First-principles data

DFT (r2SCAN) run on CdPd8Te6 in Cm, close pair (remark: doubtful: the reference from which the result counts may be unsound) finished: interaction energy of the pair (negative for attraction) = 0.183 eV